Computed values

According to r2SCAN + SOC, Zn3Sr2O5 in No. 71 (remark: The undoped crystal's own electrons and holes change the coefficient by 10 μV/K or more up to 10¹⁸ per cm³ at 900 K, and the second set's often at heavier doping and lower temperature too. Those values hang on the gap, and on giving electrons and holes the same relaxation time. r2SCAN usually makes a gap too narrow. HSE06 gives these bands a gap of 2.01 eV) has a undoped Seebeck coefficient with scattering by density of states (600 K) of -813 μV/K and a undoped Seebeck coefficient with scattering by density of states (900 K) of -546 μV/K.
At the r2SCAN + SOC level, Nb7LaO12 in No. 14 (remark: The undoped crystal's own electrons and holes change the coefficient by 10 μV/K or more up to 10¹⁹ per cm³ at 600 K and up to 10²⁰ at 900 K, and the second set's often at heavier doping and lower temperature too. Those values hang on the gap, and on giving electrons and holes the same relaxation time. r2SCAN usually makes a gap too narrow. In the DFT code and without spin-orbit coupling, HSE06 gives these bands a gap of 1.21 eV) shows a undoped Seebeck coefficient with scattering by density of states (300 K) of 385 μV/K, a undoped Seebeck coefficient with scattering by density of states (600 K) of 137 μV/K and a undoped Seebeck coefficient with scattering by density of states (900 K) of 69 μV/K.
At the r2SCAN + SOC level, ZrSr4N4 in No. 2 (remark: The undoped crystal's own electrons and holes change the coefficient by 10 μV/K or more up to 10¹⁸ per cm³ at 900 K, and the second set's often at heavier doping and lower temperature too. Those values hang on the gap, and on giving electrons and holes the same relaxation time. r2SCAN usually makes a gap too narrow. HSE06 gives these bands a gap of 1.76 eV) shows a undoped Seebeck coefficient with scattering by density of states (900 K) of -708 μV/K.
According to HSE06 + SOC, Hf2TiS6 in C2/m has a undoped Seebeck coefficient with scattering by density of states (600 K) of 446 μV/K and a undoped Seebeck coefficient with scattering by density of states (900 K) of 368 μV/K.
According to r2SCAN + SOC, NiNb2Se2S4 in No. 12 (remark: The undoped crystal's own electrons and holes change the coefficient by 10 μV/K or more up to 10²¹ per cm³ at 300 K, up to 10²¹ at 600 K and up to 10²¹ at 900 K, and the second set's often at heavier doping and lower temperature too. Those values, of which some even have their sign reversed, hang on the overlap, and on giving electrons and holes the same relaxation time. r2SCAN can close a real gap. HSE06 gives these bands no gap) has a undoped Seebeck coefficient with scattering by density of states (300 K) of -17 μV/K, a undoped Seebeck coefficient with scattering by density of states (600 K) of -23 μV/K and a undoped Seebeck coefficient with scattering by density of states (900 K) of -19 μV/K.
At the r2SCAN + SOC level, TiSc3Ag3S8 in No. 166 (remark: The undoped crystal's own electrons and holes change the coefficient by 10 μV/K or more up to 10¹⁹ per cm³ at 900 K, and the second set's often at heavier doping and lower temperature too. Those values hang on the gap, and on giving electrons and holes the same relaxation time. r2SCAN usually makes a gap too narrow. HSE06 gives these bands a gap of 1.61 eV) shows a undoped Seebeck coefficient with scattering by density of states (600 K) of 732 μV/K and a undoped Seebeck coefficient with scattering by density of states (900 K) of 517 μV/K.
At the HSE06 + SOC level, pyrargyrite Ag3SbS3 in R3c shows a undoped Seebeck coefficient with scattering by density of states (900 K) of 547 μV/K.
According to r2SCAN + SOC, CsGeTaS5 in No. 2 (remark: The undoped crystal's own electrons and holes change the coefficient by 10 μV/K or more up to 10¹⁸ per cm³ at 900 K, and the second set's often at heavier doping and lower temperature too. Those values hang on the gap, and on giving electrons and holes the same relaxation time. r2SCAN usually makes a gap too narrow. HSE06 gives these bands a gap of 1.70 eV) has a undoped Seebeck coefficient with scattering by density of states (600 K) of -1016 μV/K and a undoped Seebeck coefficient with scattering by density of states (900 K) of -714 μV/K.
At the r2SCAN + SOC level, cubic antiperovskite Ca3PN shows a undoped Seebeck coefficient with scattering by density of states (600 K) of -222 μV/K and a undoped Seebeck coefficient with scattering by density of states (900 K) of -188 μV/K.
According to r2SCAN + SOC, HfCu2S3 in No. 11 (remark: The undoped crystal's own electrons and holes change the coefficient by 10 μV/K or more up to 10¹⁸ per cm³ at 600 K and up to 10¹⁹ at 900 K, and the second set's often at heavier doping and lower temperature too. Those values hang on the gap, and on giving electrons and holes the same relaxation time. r2SCAN usually makes a gap too narrow. HSE06 gives these bands a gap of 1.40 eV) has a undoped Seebeck coefficient with scattering by density of states (600 K) of 345 μV/K and a undoped Seebeck coefficient with scattering by density of states (900 K) of 99 μV/K.
At the r2SCAN + SOC level, Sb3AsS6 in No. 26 (remark: The undoped crystal's own electrons and holes change the coefficient by 10 μV/K or more up to 10¹⁸ per cm³ at 900 K, and the second set's often at heavier doping and lower temperature too. Those values hang on the gap, and on giving electrons and holes the same relaxation time. r2SCAN usually makes a gap too narrow. HSE06 gives these bands a gap of 1.42 eV) shows a undoped Seebeck coefficient with scattering by density of states (600 K) of -849 μV/K and a undoped Seebeck coefficient with scattering by density of states (900 K) of -575 μV/K.
At the r2SCAN + SOC level, NiErBC in No. 129 (remark: The undoped crystal's own electrons and holes change the coefficient by 10 μV/K or more up to 10²¹ per cm³ at 300 K, up to 10²¹ at 600 K and up to 10²¹ at 900 K, and the second set's often at heavier doping and lower temperature too. Those values, of which some even have their sign reversed, hang on the overlap, and on giving electrons and holes the same relaxation time. r2SCAN can close a real gap) shows a undoped Seebeck coefficient with scattering by density of states (300 K) of 9 μV/K, a undoped Seebeck coefficient with scattering by density of states (600 K) of 18 μV/K and a undoped Seebeck coefficient with scattering by density of states (900 K) of 19 μV/K.
At the r2SCAN + SOC level, β-SiC shows a undoped Seebeck coefficient with scattering by density of states (900 K) of -907 μV/K.
According to HSE06 + SOC, MoCu2O4 in No. 227 has a undoped Seebeck coefficient with scattering by density of states (900 K) of -721 μV/K.
At the r2SCAN + SOC level, Al2Ca3Si2 in No. 71 (remark: The undoped crystal's own electrons and holes change the coefficient by 10 μV/K or more up to 10²¹ per cm³ at 300 K, up to 10²¹ at 600 K and up to 10²¹ at 900 K, and the second set's often at heavier doping and lower temperature too. Those values, of which some even have their sign reversed, hang on the overlap, and on giving electrons and holes the same relaxation time. r2SCAN can close a real gap. HSE06 gives these bands no gap) shows a undoped Seebeck coefficient with scattering by density of states (300 K) of -7 μV/K, a undoped Seebeck coefficient with scattering by density of states (600 K) of -11 μV/K and a undoped Seebeck coefficient with scattering by density of states (900 K) of -9 μV/K.
At the r2SCAN + SOC level, ordered In0.5Al0.5Se in No. 140 (remark: The undoped crystal's own electrons and holes change the coefficient by 10 μV/K or more up to 10²¹ per cm³ at 300 K, up to 10²¹ at 600 K and up to 10²¹ at 900 K, and the second set's often at heavier doping and lower temperature too. Those values, of which some even have their sign reversed, hang on the overlap, and on giving electrons and holes the same relaxation time. r2SCAN can close a real gap. HSE06 gives these bands no gap) shows a undoped Seebeck coefficient with scattering by density of states (300 K) of -20 μV/K, a undoped Seebeck coefficient with scattering by density of states (600 K) of -47 μV/K and a undoped Seebeck coefficient with scattering by density of states (900 K) of -63 μV/K.
At the HSE06 + SOC level, Be2SnGeP4 in I-4 shows a undoped Seebeck coefficient with scattering by density of states (900 K) of 134 μV/K.
According to r2SCAN + SOC, CdAg2SiS4 in No. 121 has a undoped Seebeck coefficient with scattering by density of states (900 K) of -764 μV/K.
At the r2SCAN + SOC level, tetragonal BiOI in No. 129 shows a undoped Seebeck coefficient with scattering by density of states (900 K) of -837 μV/K.
At the HSE06 + SOC level, Ca2As in I4/mmm shows a undoped Seebeck coefficient with scattering by density of states (300 K) of -646 μV/K, a undoped Seebeck coefficient with scattering by density of states (600 K) of -361 μV/K and a undoped Seebeck coefficient with scattering by density of states (900 K) of -264 μV/K.
According to r2SCAN + SOC, PdHgCs2Cl6 in No. 139 (remark: The undoped crystal's own electrons and holes change the coefficient by 10 μV/K or more up to 10¹⁸ per cm³ at 900 K, and the second set's often at heavier doping and lower temperature too. Those values hang on the gap, and on giving electrons and holes the same relaxation time. r2SCAN usually makes a gap too narrow. HSE06 gives these bands a gap of 2.15 eV) has a undoped Seebeck coefficient with scattering by density of states (600 K) of -64 μV/K and a undoped Seebeck coefficient with scattering by density of states (900 K) of 8 μV/K.
According to r2SCAN + SOC, GaInZnTe4 in No. 82 has a undoped Seebeck coefficient with scattering by density of states (600 K) of -152 μV/K and a undoped Seebeck coefficient with scattering by density of states (900 K) of -166 μV/K.
At the r2SCAN + SOC level, AgNO2 in No. 44 (remark: The undoped crystal's own electrons and holes change the coefficient by 10 μV/K or more up to 10¹⁸ per cm³ at 900 K, and the second set's often at heavier doping and lower temperature too. Those values hang on the gap, and on giving electrons and holes the same relaxation time. r2SCAN usually makes a gap too narrow. HSE06 gives these bands a gap of 2.65 eV) shows a undoped Seebeck coefficient with scattering by density of states (900 K) of 56 μV/K.
At the r2SCAN + SOC level, PtSr2O3 in No. 71 (remark: The undoped crystal's own electrons and holes change the coefficient by 10 μV/K or more up to 10¹⁹ per cm³ at 600 K and up to 10²⁰ at 900 K, and the second set's often at heavier doping and lower temperature too. Those values, of which some even have their sign reversed, hang on the gap, and on giving electrons and holes the same relaxation time. r2SCAN usually makes a gap too narrow. HSE06 gives these bands a gap of 1.98 eV) shows a undoped Seebeck coefficient with scattering by density of states (600 K) of -532 μV/K and a undoped Seebeck coefficient with scattering by density of states (900 K) of -378 μV/K.
At the r2SCAN + SOC level, BiLuO4 in No. 13 (remark: The undoped crystal's own electrons and holes change the coefficient by 10 μV/K or more up to 10¹⁹ per cm³ at 900 K, and the second set's often at heavier doping and lower temperature too. Those values, of which some even have their sign reversed, hang on the gap, and on giving electrons and holes the same relaxation time. r2SCAN usually makes a gap too narrow. HSE06 gives these bands a gap of 2.06 eV) shows a undoped Seebeck coefficient with scattering by density of states (600 K) of -743 μV/K and a undoped Seebeck coefficient with scattering by density of states (900 K) of -478 μV/K.
According to HSE06 + SOC, half-Heusler SnNiTh has a undoped Seebeck coefficient with scattering by density of states (300 K) of 254 μV/K, a undoped Seebeck coefficient with scattering by density of states (600 K) of 132 μV/K and a undoped Seebeck coefficient with scattering by density of states (900 K) of 70 μV/K.
At the r2SCAN + SOC level, β-UCdO4 (remark: The holes are so heavy that they may hop rather than move in bands, which the calculation assumes) shows a undoped Seebeck coefficient with scattering by density of states (900 K) of 679 μV/K.
At the r2SCAN + SOC level, ZrCu2TeS2 in No. 12 (remark: The undoped crystal's own electrons and holes change the coefficient by 10 μV/K or more up to 10¹⁹ per cm³ at 600 K and up to 10¹⁹ at 900 K, and the second set's often at heavier doping and lower temperature too. Those values hang on the gap, and on giving electrons and holes the same relaxation time. r2SCAN usually makes a gap too narrow. HSE06 gives these bands a gap of 0.65 eV) shows a undoped Seebeck coefficient with scattering by density of states (300 K) of 344 μV/K, a undoped Seebeck coefficient with scattering by density of states (600 K) of 235 μV/K and a undoped Seebeck coefficient with scattering by density of states (900 K) of 191 μV/K.
According to r2SCAN + SOC, ZnP2 in Pna21 has a undoped Seebeck coefficient with scattering by density of states (900 K) of -463 μV/K.
According to r2SCAN + SOC, MoTe4Br in P-1 (remark: The undoped crystal's own electrons and holes change the coefficient by 10 μV/K or more up to 10¹⁹ per cm³ at 900 K, and the second set's often at heavier doping and lower temperature too. Those values, of which some even have their sign reversed, hang on the gap, and on giving electrons and holes the same relaxation time. r2SCAN usually makes a gap too narrow. HSE06 gives these bands a gap of 1.29 eV) has a undoped Seebeck coefficient with scattering by density of states (600 K) of -599 μV/K and a undoped Seebeck coefficient with scattering by density of states (900 K) of -392 μV/K.
At the r2SCAN + SOC level, Cd2HgS3 in No. 36 (remark: The undoped crystal's own electrons and holes change the coefficient by 10 μV/K or more up to 10¹⁸ per cm³ at 900 K, and the second set's often at heavier doping and lower temperature too. Those values hang on the gap, and on giving electrons and holes the same relaxation time. r2SCAN usually makes a gap too narrow. HSE06 gives these bands a gap of 1.60 eV) shows a undoped Seebeck coefficient with scattering by density of states (600 K) of -835 μV/K and a undoped Seebeck coefficient with scattering by density of states (900 K) of -545 μV/K.
According to r2SCAN + SOC, BiI3 in No. 162 (remark: The undoped crystal's own electrons and holes change the coefficient by 10 μV/K or more up to 10¹⁸ per cm³ at 900 K, and the second set's often at heavier doping and lower temperature too. Those values hang on the gap, and on giving electrons and holes the same relaxation time. r2SCAN usually makes a gap too narrow. HSE06 gives these bands a gap of 1.53 eV) has a undoped Seebeck coefficient with scattering by density of states (900 K) of -694 μV/K.